{"formula": "isolated slab with 6 metal-atom layers built from bulk ferroelectric Pca21 ZrO₂ in the (101) orientation", "case": "polarization along c, 1 OH⁻ adsorbed on the positive surface and 1 H⁺ on the negative surface per 37 Å² cell", "xc": "r²SCAN+rVV10", "remark": "not checked against measurements", "mean bond length of O bound to 2 cations (at the polarization's negative face) [Å]": 1.98, "mean Bader charge of O bound to 2 cations (at the polarization's negative face) [e]": -1.25, "mean bond length of O bound to 3 cations (at the polarization's negative face) [Å]": 2.16, "mean Bader charge of O bound to 3 cations (at the polarization's negative face) [e]": -1.32, "mean bond length of OH bound to 2 cations (at the polarization's negative face) [Å]": 2.24, "mean Bader charge of OH bound to 2 cations (at the polarization's negative face) [e]": -0.72}
{"formula": "(111)-cut slab of r-phase (R3) HfO₂ with 5 cationic layers and vacuum on both sides", "case": "indexed on a 5.1 × 5.1 × 5.1 Å cell, at +1.5% biaxial strain, bare, faces named by its polarization as cut", "xc": "r²SCAN+rVV10", "remark": "not checked against measurements; the film left that phase as it relaxed, and what it became depends on the search", "mean bond length of O bound to 2 cations (at the polarization's positive face) [Å]": 2.01, "mean Bader charge of O bound to 2 cations (at the polarization's positive face) [e]": -1.28, "mean bond length of O bound to 3 cations (at the polarization's positive face) [Å]": 2.17, "mean Bader charge of O bound to 3 cations (at the polarization's positive face) [e]": -1.34, "mean bond length of O bound to 4 cations (at the polarization's positive face) [Å]": 2.17, "mean Bader charge of O bound to 4 cations (at the polarization's positive face) [e]": -1.34}